Simulation summary

Task: estimate the r2SCAN result for Mg4SeTe3 (P-4m2).
Answer: formation energy from the elements -1.1 eV/atom